Calculated properties

In8Bi3P5 in I-4m2 by PET-OMat-S (machine-learned potential) -> B0 43 GPa
NbS in P6̄m2, no. 187 by DFT-r2SCAN -> B0 189 GPa
MgGdCu₂ in Fm3̄m, no. 225 by SevenNet-l3i5 (machine-learned potential) -> B0 67 GPa
ZnTl₂SnAs₄ in I4̄2m, no. 121 by PET-OMat-S (machine-learned potential) -> B0 43 GPa
TaB₄ in P6₃/mmc, no. 194 by DFT-PBEsol -> B0 270 GPa
W₂Nb₂Ge₃Si₅ in P4mm, no. 99 by SevenNet-l3i5 (machine-learned potential) -> B0 199 GPa
Ga₂AlP₂As in Cm, no. 8 by PET-OMAD-S (machine-learned potential) -> B0 74 GPa
HfPdNiAl in F4̄3m, no. 216 by DFT-PBEsol -> B0 172 GPa
Mg₃Hg₂Se₅ in I4̄m2, no. 119 by PET-MAD-S 1.6 (machine-learned potential) -> B0 47 GPa
Y₄PdZn in P4/mmm, no. 123 by SevenNet-0 (machine-learned potential) -> B0 55 GPa
Ni₄AgSb in C2/m, no. 12 by MACE-MPA-0 (machine-learned potential) -> B0 145 GPa
W₃Cr in Pm3̄n, no. 223 by DFT-PBEsol -> B0 310 GPa
Zn₄SeSPo₂ in I4̄, no. 82 by DFT-PBEsol -> B0 55 GPa
BeMgSn2Sb4 in I-42m by rVV10 -> B0 41 GPa
KLi₂BP₂ in I4/mmm, no. 139 by PET-OMat-S (machine-learned potential) -> B0 29 GPa
Sc₂YN₃ in Pmmn, no. 59 by DFT-PBEsol -> B0 195 GPa
Mg₂Pd₃Ga in P3̄m1, no. 164 by DFT-PBEsol -> B0 125 GPa
Ba₂LaFeO₆ in Fm3̄m, no. 225 by DFT-PBEsol (remark: not the ground state) -> B0 138 GPa
NbIrPb in F4̄3m, no. 216 by DFT-PBEsol -> B0 175 GPa
ZrNi₂Hg₃ in P6/mmm, no. 191 by PET-OMat-S (machine-learned potential) -> B0 111 GPa
Sc₃CuO₆ in P1̄, no. 2 by DFT-r2SCAN -> B0 185 GPa
MgCdZn2O4 in P-42m by DFT-PBEsol -> B0 127 GPa
Hf₂MoAu in P4/mmm, no. 123 by DFT-HSE06 -> B0 154 GPa
Ba₂AsCl in P4/mmm, no. 123 by DFT-PBEsol -> B0 34 GPa
NbRhIr₂ in P4/mmm, no. 123 by DFT-PBEsol -> B0 325 GPa
TaTiPd₄Zn₂ in Cmmm, no. 65 by DFT-HSE06 -> B0 174 GPa
Ta₃Ga in Pm3̄n, no. 223 by DFT-PBEsol -> B0 196 GPa
GeSi₁₀C in P3m1, no. 156 by DFT-PBEsol -> B0 96 GPa
Ca₄YScTe₆ in C2/m, no. 12 by DFT-PBEsol -> B0 49 GPa
Cs₂MoCl₅ in P4/mmm, no. 123 by DFT-PBEsol (remark: not the ground state) -> B0 14 GPa
MoAg₈ in I4/mmm, no. 139 by DFT-PBEsol -> B0 115 GPa
TaMoW₂ in Fm3̄m, no. 225 by PET-OMAD-S (machine-learned potential) -> B0 260 GPa